DFT results

Sr4Ca4Mg3Ag (#1), at 1 gigapascals
functional: PET-OMAD-S (machine-learned potential)
remark: doubtful: the cells may differ in a second way, such as a distortion that only some of them made, so their differences needn't come from the stated change
V/N: 34.7 Å3/atom